Calculations on orthorhombic gallium chromium sulfide (GaCrS3) (space group Pnma, no. 62) (calculated at 600 K) with r²SCAN yield a phonon frequency below which 50% of the heat is carried of 53 cm-1 and a phonon frequency below which 90% of the heat is carried of 131 cm-1. With r²SCAN, we obtain for cubic cobalt nickel silicide (Co7NiSi16) (space group Fm-3m, no. 225) (calculated at 300 K) a phonon frequency below which 50% of the heat is carried of 112 cm-1 and a phonon frequency below which 90% of the heat is carried of 255 cm-1. Calculations on tetragonal AsNdOZn (space group P4/nmm, no. 129) (calculated at 300 K) with r²SCAN yield a phonon frequency below which 50% of the heat is carried of 62 cm-1 and a phonon frequency below which 90% of the heat is carried of 376 cm-1. With r2SCAN+rVV10, we obtain for orthorhombic strontium aluminum phosphide (Sr3AlP3) (space group Cmce, no. 64) (calculated at 600 K) a phonon frequency below which 50% of the heat is carried of 38 cm-1 and a phonon frequency below which 90% of the heat is carried of 92 cm-1.